First-principles data

SnPtSSe3 (C2/m), sheet, 2 layers | DFT (PBE) | EA: 5.0 eV
NaLaO$_{2}$ (sodium lanthanum oxide) (I4$_{1}$/amd, No. 141), (001) surface plane, 14.2 Å film | DFT (PBEsol) | EA: 1.1 eV